formula; symmetry; case; functional; m_e* [m0]
HfMoO5; Pmn21, #31; uniaxially strained by -1.2% along [010]; GGA-PBE; 1.05